Calculated properties

Calculations on a surface Co atom (bonded to 9 Co, and to C and Al of the adsorbate; 0.1 Å above the adsorbate-free surface's top heavy atom) beside the adsorbed product of the step AlMe* → Al* + Me* (earlier: AlMe3 monomer dissociates at its bond to Me, then the fragment gives Me to the face) on clean (0001) surface of cobalt (at a coverage of 1.19/nm²) with PBEsol ΔSCF on r2SCAN+rVV10 geometries (remark: its lab check passed, but had no case like this; its calibration, in a metal, may not carry over; the product may have lower forms; about the mean of a spin-split line) yield a core-level Co 2p3/2 binding energy (from the Fermi level, calibrated to one measured line) of 778.15 eV.